Computed values

* strontium tellurite in R3m: a calculation of effective masses (r2SCAN on HSE06's structure, without spin-orbit coupling) mh* along the lightest direction 0.31 m0, maximum eigenvalue of the hole effective-mass tensor 0.33 m0, energy separation between the highest and second-highest valence bands at the VBM k-point 2.46 eV, smallest vertical gap to the next band up among states near the conduction band edge 0.00 eV, closest approach in energy of the top valence band to the next lower band around the VBM 2.37 eV
* InS in I4/mmm: r²SCAN E_form -0.66 eV/atom [measured: InS (Pnnm): formation enthalpy -138.1 kJ/mol (298.15 K)]
* olivine-type Mg2SiS4: r²SCAN volumetric mass density 2.43 g/cm^3, energy above the convex hull of competing phases -44 meV atom⁻¹, crystal binding energy relative to isolated atoms 4.17 eV/atom
* TiReO5CN in Cm: r²SCAN electronic part of the relative permittivity (εel) 4.78
* L10 ZnPt in P4/mmm: GGA-PBEsol phonon contribution to the resistivity at T = 300 K along the best-conducting axis 2.39 μΩ cm, resistivity anisotropy ρ_max/ρ_min 1.50, resistivity of a square wire of width 8 nm at 300 K 12.3 μΩ cm
* inverse perovskite InCe3N: r²SCAN (remark: the magnetic order is undecided) largest atomic magnetic moment 0.83 μ_B, magnetic polarization J 0.00 T, magnitude of the spin polarisation P at the Fermi energy 0.0 %, energy gain of the FM state over the most stable alternative spin configuration 0.0 meV per magnetic atom
* calcium zirconate in R3c, temperature: 300: r²SCAN 4-phonon to total scattering rate ratio for heat-carrying modes (phonon BTE, r2SCAN, 300 K) 5 %, κ-weighted median phonon MFP (r2SCAN, BTE, 300 K) 44.9 nm
* NiThGe in F-43m: r²SCAN volumetric mass density 9.51 g/cm^3, energy above the convex hull of competing phases 56 meV atom⁻¹, crystal binding energy relative to isolated atoms 5.58 eV/atom